OH adsorbed on bare Mo(110), coverage 0.89 per nm², intact by r2SCAN+rVV10 -> length of the shortest adsorbate-to-surface O-Mo bond 2.14 Å, maximum change in O–H bond length upon adsorption -0.009 Å